Formula & Case & Theory & Remark & ¹³⁹La Fermi contact hyperfine coupling [MHz] & Lanthanum-139 axial hyperfine parameter b (with A∥ = a + 2b) [MHz] \\
\hline
hexagonal lanthanum oxide & (Hf_La + Hf_La) complex, charge -1, spin 1/2, about C1 symmetry, nucleus: La with 7 O at 2.37 to 3.10 Å, with the most spin & DD-PBE0 on HSE06 geometries & this charge is never the stable one; the cell is far too small for this state; the isotropic part lacks core polarization & 53.5 & 8.05 \\